Simulation summary

When a europium-on-calcium substitution in CaSr<sub>2</sub>P<sub>2</sub> (Ibam) is calculated with r2SCAN+rVV10 with HSE06 band edges, the number of unpaired electrons in the +1 charge state is 6 and the number of unpaired electrons in the 0 charge state is 7. We ran r2SCAN with HSE06 band edges on N on S's site in Cu2CdGeSeS3 (Cm) (site 2a at 0.89 0 0.75) and found that its number of unpaired electrons in the 0 charge state is 1 and its number of unpaired electrons in the -1 charge state is 0.00. We ran r2SCAN+rVV10 with HSE06 band edges on Cl on O's site in PdSeO3 (C2/m) (site 4i at 0.11 0 0.87) (remark: further charges may be stable) and found that its number of unpaired electrons in the +1 charge state is 0.00 and its number of unpaired electrons in the 0 charge state is 1. When an antimony-on-tellurium substitution in zinc-blende beryllium telluride is calculated with r2SCAN with HSE06 band edges (remark: further charges may be stable), the number of unpaired electrons in the 0 charge state is 1 and the number of unpaired electrons in the -1 charge state is 0.00. We ran r2SCAN+rVV10 with HSE06 band edges on the selenium vacancy in Ga<sub>2</sub>SbSe<sub>4</sub> (P4/nnc) and found that its number of unpaired electrons in the +2 charge state is 0.00, its number of unpaired electrons in the 0 charge state is 0.00, its number of unpaired electrons in the -2 charge state is 0.00 and its number of unpaired electrons in the -3 charge state is 1. When a lanthanum-on-strontium substitution in Sr<sub>2</sub>TeF<sub>2</sub> (I4/mmm) is calculated with r2SCAN with HSE06 band edges, the number of unpaired electrons in the +1 charge state is 0.00 and the number of unpaired electrons in the 0 charge state is 1. When the gallium vacancy in Ga<sub>4</sub>ZnAs<sub>4</sub>S (R3m) (site 3a at 0 0 0.4) is calculated with r2SCAN with HSE06 band edges (remark: further charges may be stable), the number of unpaired electrons in the -2 charge state is 1 and the number of unpaired electrons in the -3 charge state is 0.00. When the copper vacancy in CuCsS<sub>4</sub> (P2<sub>1</sub>2<sub>1</sub>2<sub>1</sub>) is calculated with r2SCAN+rVV10 with HSE06 band edges (remark: From another starting structure this defect rearranged the whole cell, so a lower form exists, its energies are upper limits, and its levels may be wrong), the number of unpaired electrons in the +1 charge state is 0.00, the number of unpaired electrons in the 0 charge state is 1 and the number of unpaired electrons in the -1 charge state is 0.00. When interstitial Cu in sulvanite-type Cu3TaS4 (P-43m) is calculated with r2SCAN with HSE06 band edges (remark: further charges may be stable), the number of unpaired electrons in the +1 charge state is 0.00 and the number of unpaired electrons in the 0 charge state is 1. We ran r2SCAN+rVV10 with HSE06 band edges on Ba on B's site in h-BN (P63/mmc) and found that its number of unpaired electrons in the +1 charge state is 2, its number of unpaired electrons in the 0 charge state is 1 and its number of unpaired electrons in the -1 charge state is 0.00. When B on Sn's site in Ba3Sn2 (P43212) is calculated with r2SCAN with HSE06 band edges, the number of unpaired electrons in the +1 charge state is 2, the number of unpaired electrons in the 0 charge state is 1 and the number of unpaired electrons in the -1 charge state is 0.00. When the oxygen vacancy in ordered LiTa<sub>0.125</sub>Nb<sub>0.875</sub>O<sub>3</sub> (R3) (site 9b at 0.02 0.67 0.22) is calculated with r2SCAN with HSE06 band edges (remark: further charges may be stable), the number of unpaired electrons in the +2 charge state is 0.00 and the number of unpaired electrons in the +1 charge state is 1.